1. Sc2NiSn6 (space group Cmmm): r2SCAN C11 144 GPa, C12 39.1 GPa, C13 61.0 GPa, C22 120 GPa, C23 38.6 GPa, C33 128 GPa
2. monoclinic lanthanum dititanate: r2SCAN C44 40.0 GPa, C55 79.2 GPa, C66 121 GPa, C15 1.4 GPa, C25 -0.1 GPa, C35 0.5 GPa
3. NbWAl6 (space group P4/mmm): r2SCAN C11 230 GPa, C12 138 GPa, C13 72.9 GPa, C33 295 GPa, C44 114 GPa, C66 150 GPa
4. Al2GeO4 (space group Ama2): r2SCAN C44 19.5 GPa, C55 57.2 GPa, C66 25.2 GPa
5. Y2Mn2O7 (space group Fd-3m): r2SCAN+U C11 360 GPa, C12 128 GPa, C44 124 GPa
6. Y2Ni3AlSi4 (space group P-4m2): r2SCAN C11 237 GPa, C12 59.9 GPa, C13 111 GPa, C33 206 GPa, C44 89.6 GPa, C66 69.7 GPa
7. C6H6CuIN2O (space group P21/c): r2SCAN+rVV10 C11 30.0 GPa, C12 12.4 GPa, C13 16.2 GPa, C22 26.0 GPa, C23 13.3 GPa, C33 34.4 GPa
8. YGe2 (space group Cm): r2SCAN C46 -4.0 GPa
9. La3Os2O10 (space group C2/m): r2SCAN C46 -3.7 GPa
10. Ta2Rh2GaSb (space group I-42d): r2SCAN C11 268 GPa, C12 145 GPa, C13 145 GPa, C33 264 GPa, C44 87.3 GPa, C66 88.8 GPa
11. Sr3Rh7P2 (space group R-3m): r2SCAN C11 171 GPa, C12 51.6 GPa, C13 80.4 GPa, C33 218 GPa, C44 37.0 GPa, C14 5.7 GPa
12. NbIrAl2 (space group P4/mmm): r2SCAN C11 368 GPa, C12 95.1 GPa, C13 138 GPa, C33 246 GPa, C44 137 GPa, C66 74.9 GPa
13. Ca4SiSb (space group P4/mmm): r2SCAN C11 69.9 GPa, C12 30.1 GPa, C13 16.3 GPa, C33 82.5 GPa, C44 19.7 GPa, C66 33.8 GPa
14. MgVF5 (space group C2/c): r2SCAN+U (remark: elastically unstable) C44 -24.6 GPa, C55 69.0 GPa, C66 8.1 GPa, C15 66.2 GPa, C25 -24.3 GPa, C35 -11.1 GPa
15. RhSbSe4 (space group C2/m): r2SCAN+rVV10 C46 -6.3 GPa
16. SrYCr2O8 (space group F222): r2SCAN+U C11 234 GPa, C12 67.1 GPa, C13 67.5 GPa, C22 123 GPa, C23 109 GPa, C33 128 GPa